First-principles data

| Compound | Symmetry | Method | Remark | Result |
|---|---|---|---|---|
| PrPtF7 | P21/c | HSE06 | 4f levels left out | calculated direct gap Eg^dir 4.76 eV; calculated energy gap including spin-orbit interaction 4.52 eV; calculated minimum direct band gap with spin-orbit coupling 4.53 eV |
| MgCaCl4 | P2/m | r2SCAN+rVV10 | - | calculated direct gap Eg^dir 5.58 eV |